Computed values

Compound, System, Functional, Remark, Percentage contribution of oxygen to the conduction band minimum (CBM) [%], Minority-spin CBM minus majority-spin CBM [eV]
GaAlAs2 (P-4m2) with O on 1.56% of the As sites (3.4×10²⁰ cm⁻³), "ordered alloy, periodic array of neutral dopants, at the undoped r2SCAN lattice, site symmetry mm2, no spin-orbit coupling", DFT-r2SCAN, "not checked against measurements; another form is close in energy, and other methods may prefer it", 0.2, 0.034
4H-SiC (space group P6₃mc) in which O replaces 2.78% of the Si atoms (1.3×10²¹ cm⁻³), "neutral periodic dopants at a hexagonal site (4 C neighbours), undoped r2SCAN lattice, m site symmetry, no spin-orbit", DFT-r2SCAN, "not checked against measurements; another form is close in energy, and other methods may prefer it", 1.5, 0.031